Simulation summary

Formula	Symmetry	System	Method	Remark	Result
Si-C bond scission in SiF3-CH3 (low-k SiCOH cluster model) by aqueous F⁻ in the presence of NH4⁺	-	1 M pre-complexed etchant, +3 explicit H2O, associative route	PBE0-D3(BJ)/SMD//B3LYP-D4	this method missed its lab check	largest free energy barrier at 25 °C measured from the reactants or any preceding minimum 125.6 kJ mol⁻¹; log10 k (Eyring, per bond, k in s⁻¹, 25 °C, 1 M preassociated etchant) -9.2
F-covered bixbyite In2O3(111) with 3.4 F atoms per nm²	-	ligand transfer F* + SiHCl(CH3)2 → Cl* + SiHF(CH3)2, which hands Cl to a top In atom (originally bonded to 3 O and 3 F), lateral cell area of 1.78 nm²	transition-state theory on rev-vdW-DF2//r2SCAN+rVV10	r2SCAN+rVV10 missed its lab check on barriers	common logarithm of the reaction frequency per free site in s⁻¹ at 150 °C, gas supplied at 1 Torr -5.5; common logarithm of the reaction frequency per free site in s⁻¹ at 250 °C, gas supplied at 1 Torr -4.3; common logarithm of the reaction frequency per free site in s⁻¹ at 350 °C, gas supplied at 1 Torr -3.5; log10 of the unimolecular rate constant in s⁻¹ at 150 °C, adsorbed state to transition state 2.6; log10 of the unimolecular rate constant in s⁻¹ at 250 °C, adsorbed state to transition state 4.4; log10 of the unimolecular rate constant in s⁻¹ at 350 °C, adsorbed state to transition state 5.6
F⁻-induced Si–N bond scission in Si(OH)3-NHSiH3 (a cluster representing silicon nitride) in water	-	3 extra explicit H2O, [etchant] = 1 M, associative pathway	r2SCAN-D4/SMD//B3LYP-D4	this method missed its lab check	complexation free energy at 25 °C (reactant complex minus separated reactants) 3.3 kJ mol⁻¹; G_rel of the 1st TS (forming Si–F bond, 25 °C, zero at separated reactants) 36.4 kJ mol⁻¹; Gibbs free energy of the first intermediate (adduct) relative to the separated reactants at 25 °C 24.1 kJ mol⁻¹; G_rel of the 2nd TS (H transfer, 25 °C, reference: reactants at infinite separation) 48.3 kJ mol⁻¹; ΔG(separated reactants → adduct Int2) at 25 °C 46.4 kJ mol⁻¹; G(INT3, adduct) − G(separated reactants) at 25 °C 33.2 kJ mol⁻¹
polar orthorhombic HfO2 (No. 29) with Sr on 6.25% of cation sites, filling adjacent cation planes perpendicular to the b axis one after another, and compensating vacancies on 3.12% of O sites	-	unstrained Hf30Sr2O62 supercell	HSE	-	⟨ε^S⟩, static relative permittivity 21.9; static relative permittivity ε_r along the long axis a at constant strain 20.2; ε_22(0), electronic plus ionic, at fixed strain 22.0; static dielectric constant along the polar c axis at fixed strain 23.5
the gas-phase reaction Ag(iPr-fmd) → Ag + iPr-fmd	-	iPr-fmd: N,N'-diisopropylformamidinato	r2SCAN-D4//PBE0-D3(BJ)	not checked against measurements	reaction enthalpy for bond cleavage at 298 K 189.2 kJ mol⁻¹
gaseous SrCl	-	name: strontium monochloride	ωB97X-D3(BJ)	-	r(Sr-Cl) 2.563 Å
CH3CHI adsorbed on the (110) face of molybdenum with an existing adlayer of 2.3 acac/nm²	-	1.75 nm² cell, acac: acetylacetonate	rev-vdW-DF2	an adsorbed state may be short-lived	Bader charge on the adsorbate (net) -0.41 e; ΔWF on adsorption -0.14 eV; wavenumber of the stiffest harmonic adsorbate mode 3051 cm⁻¹
the aqueous cleavage of the Ge-O bond of GeF3-OSiH3 (a cluster model of SiGe's oxide) by HCl	-	3 further explicit waters, etchant at 1 mol/L, its parts already together, associative path	ωB97M-V/SMD//B3LYP-D4	this method missed its lab check; no saddle was found, so a constrained structure stands in for it; in ωB97M-V/SMD it lies below a neighboring minimum, so is no barrier from that side	G_rel of the 1st TS (forming Ge–Cl bond, 25 °C, zero at separated reactants) 26.6 kJ mol⁻¹
molybdenite (MoS2)	P6_3/mmc	Ni_Mo	r2SCAN+rVV10 with HSE06 band edges	a lower state may be missing; such peaks were too low in GaN; this method missed its lab check on levels	peak emission energy E_em for electron capture at charge 0 (if radiative) 0.81 eV
gas-phase dissociative ionization e⁻ + Zn(MeCp) → Zn + MeCp⁺ + 2 e⁻	-	-	ωB97M-V//ωB97X-D3(BJ)	not checked against measurements; unsure, as CCSD(T) disagrees; a ground state's spin is unsure	thermochemical threshold at 0 K 8.53 eV
a-SiO2 slab with 4.1 surface OH per nm²	-	RuO4 adsorbed on a full inhibitor layer of 2,2,6,6-tetramethyl-3,5-heptanedione (enol) (bound by Hthd + OH* → C11H19O2* + H2O; 1.4 per nm²), in-plane cell area 1.45 nm², pressure of the gas 10 Pa	transition-state theory on r2SCAN+rVV10	not checked against measurements; one patch of a glass that a learned potential made; the reference layer relaxed to a lower form; the slab has a lower form; with estimated vibrations	log10 of the equilibrium fractional coverage by the intact molecule at 250 °C, ignoring reactions -7.4
gas-phase dissociative electron attachment e⁻ + TeMe(SH) → TeMe + SH⁻	-	-	CCSD(T)//ωB97X-D3(BJ)	not checked against measurements	thermochemical threshold at 0 K -0.08 eV
an isolated pair of neutral Na and Pd atoms	-	lowest electronic state found, spin-unrestricted	scalar-relativistic r2SCAN	-	2M_S at R = 0.5 Å 1; 2M_S at R = 0.8 Å 1; 2M_S at R = 0.9 Å 1; 2M_S at R = 1 Å 1; 2M_S at R = 1.1 Å 1; 2M_S at R = 1.2 Å 1
N on O's site in amorphous InGaZnO4	-	at an O site originally bonded to Ga at 1.82 Å, Zn at 2.01 Å, In at 2.11 Å	r²SCAN	a learned potential made the glass; not checked against measurements, and a related check on crystals missed; the RPA puts such levels lower in energy; one site in one model	(-/+) defect level below the bottom of the conduction band 0.78 eV
gas-phase reaction Al(acnac)3 → Al(acnac)2 + acnac	-	acnac: 4-methylamino-3-penten-2-onato	r2SCAN-D4//PBE0-D3(BJ)	not checked against measurements; the program warned about an electronic state	reaction enthalpy for bond cleavage at 298 K 361.3 kJ mol⁻¹
H2 adsorbed on the mixed aluminum/scandium-terminated (111) face of Al3Sc already carrying 13.8 aluminum adatoms per square nanometer	-	simulation cell of 1.16 nm² in the surface plane	RPBE//rev-vdW-DF2	the same calculation in rev-vdW-DF2 missed its lab check on clean surfaces	adsorption energy E_ads (negative = bound) 0.01 eV
gaseous NiHI⁺	-	doublet, rearranged, cation of: hydridoiodonickel	ωB97X-D3(BJ)	-	Hirshfeld atomic charge of Ni 0.55 e; Hirshfeld atomic charge of H 0.12 e; Hirshfeld atomic charge of I 0.33 e; Ni Hirshfeld spin population 1.00; H Hirshfeld spin population 0.00; I Hirshfeld spin population 0.00
CHCCHO_ads on copper (111)	-	-	rev-vdW-DF2	-	d_min(C–Cu), adsorbate C to surface Cu 2.03 Å; d_min(O–Cu), adsorbate O to surface Cu 2.18 Å; longest intra-adsorbate C-H bond length 1.11 Å; longest C-C bond length in the adsorbate 1.45 Å; r(C–O) within the adsorbate 1.25 Å
the Al vacancy on Al-terminated D022 Al3V(101)	-	ideal cut, lowest-energy termination	RPBE	the same calculation in r2SCAN missed its lab check on pure metals' adatoms; a lower form of the defect may exist; this ideal face wouldn't be stable in equilibrium	migration barrier parallel to [010] 0.56 eV; Q_∥ (E_f + E_m) for diffusion parallel to [010], stoichiometric crystal at 300 °C 0.89 eV; E_m⊥, migration barrier perpendicular to the [010] direction 0.87 eV; activation energy for diffusion perpendicular to [010] (formation + migration), stoichiometric crystal at 300 °C 1.20 eV
amorphous In-Ga mixed oxide with a molar In-to-Ga ratio of 1:1	-	In atom (bonded to 4 O; 3.37 Å from the defect) at interstitial H (charge -1; as H on metal; nearest metals In at 1.8 Å, Ga at 2.3 Å, Ga at 2.9 Å, In at 3.0 Å and Ga at 3.2 Å)	LAK on r2SCAN geometries	such values missed their lab check, which had only other elements; a learned potential made the glass; usually not the lowest form at this charge	C_Q (e²qQ/h) of ¹¹⁵In -331 MHz
substitutional F at the O site in a-InGaZnO with In:Ga:Zn = 2:3:1	-	site-averaged, Fermi level at the conduction band minimum (n-type limit), ½F2 and ½O2 references	HSE06 (relaxed in HSE06)	a learned potential made the glass; not checked against measurements	ΔE_f (charge +1) -0.58 eV
amorphous In-Ga-Zn oxide (In:Ga:Zn = 2:2:1)	-	O atom (bonded to 2 In and 2 Ga; 3.33 Å from the defect) at interstitial H (charge +1; as a hydroxyl; nearest metals Ga at 2.4 Å, Ga at 2.4 Å, In at 2.9 Å, In at 3.1 Å and Ga at 3.1 Å)	LAK on r2SCAN geometries	such values missed their lab check; a learned potential made the glass	¹⁷O quadrupolar coupling constant C_Q 4.08 MHz
β-Si3N4(0001) with 6.0 NH2 and 6.0 NH per nm²	-	band of the antisymmetric N-H stretch of hydrogen-bonded NH2 bonded to Si (one mode per cell) at the reacting site after the step N-H* + Hf(MeCp)2Me(OMe) → N-Hf(MeCp)2(OMe)* + CH4, 1.5 nm² cell	rev-vdW-DF2	the product may have lower forms	⟨d⟩ of the stretching bonds 1.020 Å
gas-phase abstraction pathway from Zn(CH3)2 + H to Zn(CH2)(CH3) + H2	-	-	r2SCAN-D4//ωB97X-D3(BJ)	-	enthalpy change from reactants to products at 298 K -27.7 kJ mol⁻¹
clean (100) surface of silicon with p(2×2) ordering of buckled dimers	-	N atom (bonded to 2 C and Si) of intact adsorbed SiH(NMe2)3, surface coverage 0.85 nm⁻²	r2SCAN on r2SCAN+rVV10 geometries	at best metastable, as a reacted form is lower	ground-state partial charge on N from Bader analysis -1.56 e; q_Bader(N) with the core hole (hole charge included) -1.35 e; number of electrons gained by the adsorbate on core-hole formation from Bader analysis, which overestimates the charge transfer 0.22
gaseous Al(MeCp)	-	name: (methylcyclopentadienyl)aluminium	ωB97X-D3(BJ)	-	center-to-ligand d_min(Al–C) 2.317 Å; center-to-ligand d_max(Al–C) 2.333 Å
gaseous LuI3	-	name: lutetium triiodide	ωB97M-V//ωB97X-D3(BJ)	-	energy of the optimised cation relative to the vertically ionised molecule -0.56 eV; change in anion energy upon geometry optimization from the neutral structure -0.17 eV
initially bare m-ZrO2(-111) at an oxygen replacement density of 0.8 nm⁻², with 2 F taking the place of each O	-	lateral cell area of 1.33 nm²	r2SCAN+rVV10	-	Bader charge state (average net charge) of newly added F attached to 1 Zr -0.78 e; average F-Zr distance for added F with 1 bonded Zr neighbors 2.061 Å
scandium silicide (ScSi)	Cmcm	(111)-oriented surface, outer planes as cut: Si/Sc/Sc/Si at depths of 0.0/0.1/0.7/0.9 Å, axes: 4.0 × 9.9 × 3.7 Å	rev-vdW-DF2	not checked against measurements	surface energy γ 1.44 J/m^2
elementary step CHNH2(ad) → NH2(ad) + CH(ad) on HfSi(210) terminated by Si atoms (axis order b < c < a)	-	-	RPBE//rev-vdW-DF2	-	intrinsic activation energy of the surface step, from the adsorbed reactant 0.85 eV
amorphous mixed oxide of indium, gallium and zinc in the atomic proportions 3:1:1	-	In atom (bonded to 5 O at 2.09 to 2.25 Å), quenched structure 3, no defects	r2SCAN with semicore states	such values missed their lab check, which had only other elements; a learned potential made the glass	C_Q (e²qQ/h) of ¹¹⁵In -196 MHz
gas-phase reaction SnH3(OMe) → SnH2 + MeOH	-	-	ωB97M-V//PBE0-D3(BJ)	not checked against measurements	enthalpy of activation at 298 K (one step) 198.5 kJ mol⁻¹; one-step Gibbs energy of the transition state relative to the reactants at 298 K and 1 bar 198 kJ mol⁻¹; one-step Gibbs energy of the transition state relative to the reactants at 500 K and 1 bar 197 kJ mol⁻¹; one-step Gibbs energy of the transition state relative to the reactants at 700 K and 1 bar 197 kJ mol⁻¹